Formula & Space group & Case & Method & Remark & Result \\
\hline
a-GaZnO (Ga:Zn = 1:2) & - & Zn atom (bonded to 4 O; 3.52 Å from the defect) at an O vacancy holding one H (charge +1; as H on metal; the missing O was bonded to 1 Ga and 2 Zn; nearest metals Ga at 1.7 Å, Zn at 2.0 Å, Zn at 2.1 Å, Ga at 3.0 Å and Zn at 3.4 Å) & HSE06 on r²SCAN geometries & such values missed their lab check; a learned potential made the glass & C_Q(⁶⁷Zn) 22.5 MHz \\
hexagonal gallium nitride & - & Ag replacing Ga, charge -1, spin 1/2, about C3v symmetry, nucleus: N with 3 Ga at 1.92 to 1.93 Å and 1 Ag at 2.14 Å, with the most spin & DD-PBE0 on HSE06 geometries & - & isotropic hyperfine parameter A$_{iso}$ of ¹⁴N 29.3 MHz; axial part b of the ¹⁴N hyperfine interaction (A∥ = a$_{iso}$ + 2b) 19.4 MHz; quadrupolar coupling constant C$_Q$ for nitrogen-14 2.09 MHz; net unpaired spin inside the atomic Voronoi polyhedron 0.388 electrons \\
fluorinated α-Al2O3(0001), with 15.3 F per nm² & - & ligand transfer F* + Al(C2H5)3 → C2H5* + AlF(C2H5)2, which hands C2H5 to a top Al atom (originally bonded to 3 O and 3 F), 1.37 nm² cell & HSE06-D3(BJ)//r²SCAN+rVV10 & not checked against measurements & E$_{ads}$ of the reactant prior to reaction (more negative = stronger binding) -0.69 eV; ΔE$_r$ between separated reactants and separated products, surface in its lowest-lying structure found 0.91 eV \\
ZB indium phosphide & - & complex formed by N replacing P and antisite P on the In sublattice, charge +1, spin 1/2, about C3v symmetry, nucleus: P with 3 P at 2.26 Å, part of the defect, 3.23 Å from the atom with the most spin & DFT-HSE06 & this charge is never the stable one; the isotropic part lacks core polarization & ³¹P isotropic hyperfine interaction a$_{iso}$ 372 MHz; axial hyperfine parameter b of phosphorus-31 (with A∥ = a + 2b) 16.2 MHz \\
a-InGaO (In:Ga = 1:5) & - & Ga atom (bonded to 4 O; 2.82 Å from the defect) at an O vacancy with two H 3.9 and 4.1 Å away (charge 0; as two H on metals; the missing O was bonded to 3 Ga; the metals nearest to the vacant site are Ga at 2.1 Å, Ga at 2.1 Å, Ga at 2.8 Å, Ga at 2.9 Å and Ga at 2.9 Å) & HSE06 on r²SCAN geometries & such values missed their lab check; a learned potential made the glass; includes a lasting rearrangement of the glass & C_Q (e²qQ/h) of ⁷¹Ga -15.8 MHz \\
gaseous AlH3(py) & - & name: trihydrido(pyridine)aluminium & binary-encounter-Bethe (BEB) theory on G0W0 levels//ωB97X-D3(BJ) & not checked against measurements & electron energy E$_{max}$ at peak ionization cross section 69 eV \\
amorphous In-Ga oxide (In:Ga = 1:2) & - & 12 O atoms (those within 4 Å of the defect) at an O vacancy (charge +2; the missing O was bonded to 1 In and 2 Ga; nearest metals Ga at 2.4 Å, In at 2.5 Å, Ga at 2.5 Å, In at 3.1 Å and Ga at 3.6 Å) & DFT-r2SCAN & not checked against measurements; a learned potential made the glass; includes a lasting rearrangement of the glass; without the cell's charged background, about 0.2 eV higher per unit of positive charge & average O 1s XPS binding-energy shift (initial-state approximation, referenced to the same atoms without the defect) 0.03 eV \\
AlHI$_2$* → AlHI* + I* step on Al-terminated D0₂₃-ZrAl$_3$(110) & - & - & RPBE//rev-vdW-DF2 & this method puts whole depositions too far uphill & ΔE$_r$ (each adsorbed species calculated separately) 0.02 eV \\
COOH adsorbed on Ru(0001) precovered with 1.3 cod per nm² & - & 1.59 nm² cell, cod: 1,5-cyclooctadiene & RPBE//rev-vdW-DF2 & the same calculation in rev-vdW-DF2 missed its lab check on clean surfaces; the clean surface's cell may differ in width & ΔE$_{ads}$ relative to the clean surface (positive = weaker adsorption) -0.06 eV \\
amorphous In-Ga-Zn oxide (In:Ga:Zn = 1:3:2) & - & O atom (bonded to 2 Ga and 1 Zn; to 3 Ga and 1 Zn without the defect; 2.42 Å from the defect) at an O vacancy (charge +2; the missing O was bonded to 3 Ga and 1 Zn; nearest metals Ga at 2.1 Å, Ga at 2.3 Å, Ga at 2.3 Å, Zn at 2.4 Å and Ga at 3.0 Å) & DFT-r2SCAN & such values missed their lab check; a learned potential made the glass; the sign means little, as η is near 1 & ¹⁷O QCC (C_Q) -3.25 MHz; EFG tensor asymmetry 0.96 \\
surface reaction CH$_3$CH$_2$I_ads → CH$_2$CH$_2$I_ads + H_ads on Mo(110) with 5.3 × 10¹⁴ cm⁻² of preadsorbed I & - & 1.12 nm² cell & r²SCAN+rVV10//rev-vdW-DF2 & the same calculation in rev-vdW-DF2 missed its lab check on clean surfaces' barriers; the layer rearranges into a higher form than its reference, and a lower one may exist; the barrier may be too high, as the path starts above the reactants' lowest state; the saddle is mainly another motion than the bond's breaking; further bonds break past the saddle & reverse reaction barrier with respect to separately adsorbed products 0.29 eV \\
Si(100)-(2×1), with one H on each dimer atom & - & etch step (*Si)2(*SiH)SiBr + Br2(g) → (*Si)2SiBr2 + *SiHBr (Br2 breaking the Si-Si dimer bond), 1.18 nm² cell & r²SCAN+rVV10 & the molecule's second half may instead land elsewhere or escape & product Si–Br bond length (shorter of the two newly formed bonds) 2.23 Å; newly formed Si-Br bond distance in the relaxed product, longer of two 2.25 Å \\
gas-phase ligand exchange WH2Cp2 + SiH2I2 → WHCp2I + SiH3I & - & - & ωB97M-V//ωB97X-D3(BJ) & - & Eckart tunneling coefficient of the highest-lying transition state at 100 °C 1; Eckart tunneling coefficient of the highest-lying transition state at 200 °C 1; Eckart tunneling coefficient of the highest-lying transition state at 300 °C 1; Eckart tunneling coefficient of the highest-lying transition state at 400 °C 1 \\
In-Ga-Zn oxide (amorphous, 5:1:3 metal atomic ratio) & - & In atom (with a share of the trapped electrons; neighbours O at 2.16, 2.23, 2.24, 2.25 and 2.52 Å; nearest metal Zn at 2.75 Å; 2.0 Å from the defect) at an O vacancy (charge 0; the missing O was bonded to 3 In and 1 Zn; nearest metals Zn at 1.7 Å, In at 2.0 Å, In at 2.2 Å, In at 2.8 Å and Zn at 3.0 Å) & LAK on r²SCAN geometries & such values missed their lab check, which had only other elements; a learned potential made the glass; it may ionize in a larger cell; the sign means little, as η is near 1 & C_Q(¹¹⁵In) -176 MHz; EFG tensor asymmetry 0.99 \\
InAl3As4 & P-43m & Ca on Al's site, an ordered alloy, in the growth that favours it most, with chemical potentials relative to the elements of -2.56 eV for Ca and -1.21 eV for Al & r²SCAN with HSE06 band edges & not converged with the cell's size; the defect may not keep this charge in a larger cell; not checked against measurements & formation energy (charge +1, Fermi level at VBM) 2.74 eV \\
Se-doped wurtzite ZnO (2.08% anion substitution) & - & stress-free, Zn48O47Se cell, lowest unconstrained path found for polarization reversal in 48 formula units & r²SCAN+rVV10 & not checked against measurements & ferroelectric switching barrier 63.3 meV per formula unit \\
AlOs & Pm$\bar{3}$m & Zn diffusion via vacancies, on Al's site, paired with a vacancy of Al, rich limits set by the pure elements or spontaneous vacancies, ignoring other compounds & PBEsol on r²SCAN geometries & the same calculation in r2SCAN missed its lab check; an upper bound; diffusion in real samples may be far faster & activation energy for diffusion including vacancy formation in the osmium-rich limit 5.96 eV; activation energy for diffusion including vacancy formation in the aluminum-rich limit 6.67 eV \\
1L AlInS$_3$ (α-In$_2$Se$_3$ prototype, bottom→top S-Al-S-In-S) & - & the polar form is the one with its fourfold metal below, in a form with sixfold metals and the middle anion centred (AbCaB), on its own relaxed lattice & DFT-PBEsol & not checked against measurements & E − E$_{polar}$ 73.81 meV per 5-atom cell \\
4H-silicon carbide & - & complex formed by Mg replacing Si and antisite Si on the C sublattice, 4H polytype, charge +3, spin 1/2, on the quasi-cubic site of C and the quasi-cubic site of Si, about Cs symmetry, nucleus: C with 4 Si at 1.83 to 1.89 Å, 1.83 Å from the atom with the most spin, mean of 2 alike & PBEsol on HSE06 geometries & - & isotropic ¹³C hyperfine coupling constant 9.54 MHz; ¹³C anisotropic hyperfine parameter b (A∥ = a + 2b) 4.61 MHz; net unpaired spin inside the atomic Voronoi polyhedron 0.046 electrons \\
CuAl$_2$ (copper dialuminide) & I4/mcm & C16 structure, in tension along [001], other stresses relaxed & DFT-r2SCAN & - & dilatation at 7.5% applied strain in tension 3.0 % \\
Si on Hf's site near the interface of monoclinic HfO2(001) on amorphous SiO2 & - & 3.9 Å into the monoclinic HfO2 from interface 1, at a site bonded to 7 O & HISS & one site in one model; a metastable level in HSE06; includes a wider rearrangement of the stack; the same calculation in HSE06 missed its lab check & height of the +1/0 charge-state transition level above the valence band maximum of monoclinic HfO$_2$ 1.92 eV \\
a-GaZnO (Ga:Zn = 1:1) & - & O atom (neighbours Zn at 1.91 Å (which has 4 O), Zn at 1.95 Å (3 O), Zn at 2.04 Å (4 O), Zn at 2.07 Å (4 O); 2.75 Å from the defect) at an O vacancy with one H 2.2 Å away (charge -1; as H on metal; the missing O was bonded to 2 Ga and 2 Zn; the metals nearest to the vacant site are Ga at 1.4 Å, Ga at 1.6 Å, Zn at 2.1 Å, Zn at 2.6 Å and Zn at 2.7 Å) & DFT-r2SCAN & such values missed their lab check; a learned potential made the glass; metals trap two of the electrons & ¹⁷O QCC (C_Q) 2.32 MHz; EFG tensor asymmetry 0.76 \\
clean Ir(100) surface after uptake of 0.9 Br atoms/nm² & - & 1.18 nm² cell & rev-vdW-DF2//r²SCAN+rVV10 & r2SCAN+rVV10 missed its lab check on level shifts & work function Φ 5.48 eV; work function change relative to the unmodified surface -0.32 eV \\
ZnF2(110) with one added ZnF2 unit & - & reaction Zn* + F* + CH3OH(g) → Zn(OCH3)* + HF(g) at the added Zn atom (originally bonded to 5 F), 1.65 nm² cell & ωB97M-V//r²SCAN+rVV10 & not checked against measurements & reaction energy of the ligand's uptake 0.08 eV \\